Computed values

## Cd1 Ni3 O4 in Pm-3m
DFT-PBEsol results
cell parameter a: 4.331 angstrom
density ρ: 7.203 g/cc
average nearest-neighbor distance: 2.166 angstrom

## GeC in P3m1
DFT-r2SCAN results
cell parameter a: 3.226 angstrom
lattice parameter c: 13.21 angstrom
density ρ: 5.902 g/cc
average nearest-neighbor distance: 1.976 angstrom
distance from germanium to the closest atom in its first coordination shell: 1.976 angstrom
maximum first-shell bond length around germanium: 1.986 angstrom